Computed values

Compound & Symmetry & Case & Method & Remark & Ionization potential (IP) [eV] \\
\hline
tetragonal Pb4CdS5 & #87 & (001) slab, 8.8 Å thick layer & HISS & - & 5.2 \\
monoclinic Cd6SSe4Te & #5 & (100) slab, 12.9 Å thick layer & DFT-PBEsol & - & 5.6 \\
Ba2Si & Pnma & (001) surface, 19.9 Å film & WC & - & 2.0 \\
Ca5Se4Te & I4/m & (001) surface, 6.0 Å film & HSE12+SOC & - & 5.5 \\
LiScI4 & C2/m & sheet, 4 layers & HSE06+D3 & - & 6.8 \\
tetragonal ZnSb2 & #96 & (001) slab, 10.5 Å thick layer & DFT-r2SCAN & - & 4.6 \\
monoclinic Cd4HgS3Te2 & #8 & (010) slab, 8.6 Å thick layer & DFT-HSE06 & - & 6.1 \\
Sn2Se3Te & Pmn21 & sheet, 1 layer & r²SCAN+D3(BJ)-ATM & doubtful & 5.5 \\